Simulation summary

DFT (r2SCAN) gives TaIr2Cu (I4/mmm, no. 139) a wavelength (dip in reflectance) of 540 nm and a reflectance (dip in reflectance) of 45 %.

DFT (r2SCAN) predicts that Cs3Ir2H9 (P63/mmc) has a mean Bader charge (Cs) of 0.82 e, a mean Bader charge (Ir) of 0.15 e and a mean Bader charge (H) of -0.31 e.

hybrid DFT (HSE06) gives PtRhF6 (C2, no. 5) a computed band gap of 2.20 eV.

r2SCAN+rVV10 gives Sr2CdO2I2 (P2_1/c, no. 14) an energy above hull of 38 meV/atom, a cohesive energy of 4.07 eV/atom, a density of 5.43 g/cm³ and a formation energy with spin-orbit coupling of -2.090 eV/atom.

r2SCAN+U gives CaCoSnO4 (Imma, no. 74) an electrons per atom (filled shells, O 2p) of 5.2 and a band centre from the valence band top (filled shells, O 2p) of -2.81 eV.

DFT (r2SCAN) gives Ga3Al5 (Cmmm) an absorption of a small sphere in water (400 to 700 nm) of 1.9 μm²/μm³ and an absorption of a small sphere in water (700 to 1350 nm) of 0.75 μm²/μm³.

DFT (r2SCAN) predicts that HfV6Ge6 (P6/mmm) has a reflectance (450 nm) of 45 %, a reflectance (550 nm) of 47 %, a reflectance (633 nm) of 50 % and a reflectance (650 nm) of 51 %.

DFT (r2SCAN) gives La8GaGe2 (C2/m) a mean Bader basin volume (La) of 29.5 Å³, a mean Bader basin volume (Ga) of 35.1 Å³ and a mean Bader basin volume (Ge) of 33.3 Å³.

r2SCAN+rVV10 predicts that Pr2Br5 (P21/m) has a bulk over shear modulus of 1.76, a longitudinal sound speed of 3.15 km/s, a transverse sound speed of 1.79 km/s, a mean sound speed of 1.99 km/s, a Debye temperature of 188 K and a minimum lattice thermal conductivity of 0.38 W/(m K).

r2SCAN+rVV10 predicts that C4H3BrN2 (P2_1/c, no. 14) has an energy of formation of 0.08 eV/atom.

DFT (r2SCAN) predicts that Ca4Al6CrO16 (I-4, no. 82) has a bulk modulus of 79 GPa.

DFT (r2SCAN) predicts that ScMg2Ag (Cmcm, no. 63) has an absorption of a small sphere in water (400 to 700 nm) of 25 μm²/μm³ and an absorption of a small sphere in water (700 to 1350 nm) of 4.3 μm²/μm³.

DFT (r2SCAN) predicts that LaFe2SiB (I4mm) has a volume of 15.5 Å³/atom.

DFT (r2SCAN) gives Sc8SiTe4Se3 (R-3m, no. 166) a reflectance (450 nm) of 26 %, a reflectance (550 nm) of 33 %, a reflectance (633 nm) of 32 % and a reflectance (650 nm) of 33 %.

DFT (r2SCAN) predicts that PdIrO4 (P2/m) has an elastic constant (C11) of 241 GPa, an elastic constant (C12) of 116 GPa, an elastic constant (C13) of 190 GPa, an elastic constant (C22) of 388 GPa, an elastic constant (C23) of 150 GPa and an elastic constant (C33) of 294 GPa.

r2SCAN+rVV10 predicts that Cs4RhO4 (I4/m, no. 87) has an electron density of states mass of 12 m_e, an effective density of conduction states at 300 K of 1e+21 per cm³, a distance to the next conduction band of its spin of 0.00 eV, a hole mass of 20 m_e, a hole density of states mass of 10 m_e and an effective density of valence states at 300 K of 8.4e+20 per cm³.

DFT (r2SCAN) gives MgV2Ru3 (P4/mmm) a unscreened plasma energy of free electrons of 3.11 eV, a least unscreened plasma energy over polarisations of 1.70 eV, a lowest plasmon of 11.69 eV, a sunlight absorbed by an opaque piece of 37 %, a daylight through a 10 nm film of 8 % and a width of hyperbolic range of 0.00 eV.

r2SCAN+rVV10 predicts that RbCrTe2 (P-3m1, no. 164) has an energy of formation of -0.79 eV/atom.

DFT (r2SCAN) predicts that Co2PtS4 (Fd-3m) has an electrons per atom (filled shells, Co 3d) of 7.7, a band centre from the Fermi level (filled shells, Co 3d) of -2.00 eV, an electrons per atom (filled shells, Pt 5d) of 8.6, a band centre from the Fermi level (filled shells, Pt 5d) of -3.52 eV, an electrons per atom (filled shells, S 3p) of 4.4 and a band centre from the Fermi level (filled shells, S 3p) of -4.63 eV.

r2SCAN shifted to the HSE06 gap predicts that Cs2CeGe3O9 (P6_3/m, no. 176) has a refractive index at long wavelengths of 1.73, an electronic permittivity of 2.98, a refractive index at 589 nm of 1.76, a birefringence at long wavelengths of 0.045, a birefringence at 589 nm of 0.050 and a Abbe number of 34.

DFT (r2SCAN) gives Zr3Fe8Al (P3m1, no. 156) a log moment slope with log volume of 1.14 and a hydrostatic bulk modulus of 138 GPa.

DFT (r2SCAN) predicts that Sc2MgAg (P4/mmm, no. 123) has a volume of 21.1 Å³/atom.

hybrid DFT (HSE06) predicts that AgFe2Cl8 (C2/m, no. 12) has a computed least direct gap of 1.24 eV.

r2SCAN+rVV10 predicts that KYCuS3 (P2_1/m, no. 11) has a unscreened plasma energy of free electrons of 1.59 eV, a least unscreened plasma energy over polarisations of 0.55 eV, a lowest plasmon of 1.25 eV, a width of clear window above plasmon of 0.59 eV, a sunlight absorbed by an opaque piece of 81 % and a daylight through a 10 nm film of 83 %.

DFT (r2SCAN) predicts that CuNi2Se4 (Cmmm, no. 65) has an elastic constant (C11) of 121 GPa, an elastic constant (C12) of 65.8 GPa, an elastic constant (C13) of 61.4 GPa, an elastic constant (C22) of 125 GPa, an elastic constant (C23) of 58.3 GPa and an elastic constant (C33) of 145 GPa.

DFT (r2SCAN) predicts that Sc3ZnAl3 (Imm2, no. 44) has a mean Bader basin volume (Sc) of 13.2 Å³, a mean Bader basin volume (Zn) of 24.2 Å³ and a mean Bader basin volume (Al) of 23.2 Å³.

DFT (r2SCAN) gives Tc3Pd (P6_3/mmc, no. 194) a colour CIELAB (L*) of 86, a colour CIELAB (a*) of 0.00, a colour CIELAB (b*) of -1 and a colour CIELAB (C*) of 1.

r2SCAN+rVV10 gives Ra2GaGeN (P2_1/m, no. 11) a mean electron mass of 0.45 m_e.

r2SCAN+U predicts that K2PbNpCl8 (P2/m, no. 10) has a nearest neighbours (Np–Cl) of 2.60 Å, a nearest neighbours (Pb–Cl) of 2.76 Å and a nearest neighbours (K–Cl) of 2.99 Å.

hybrid DFT (HSE06) predicts that RbFeTiS3 (Cmcm) has a computed least direct gap of 1.11 eV.

DFT (r2SCAN) gives Ba4Cu3Zn (Pmm2) a bulk modulus of 12 GPa.

DFT (r2SCAN) gives MnPd6Cu2 (C2/m, no. 12) a shear modulus of 55.2 GPa, a Young's modulus of 149 GPa, a Poisson ratio of 0.35, a density of 10.7 g/cm³, a hydrostatic bulk modulus of 169 GPa and a universal anisotropy index of 1.8.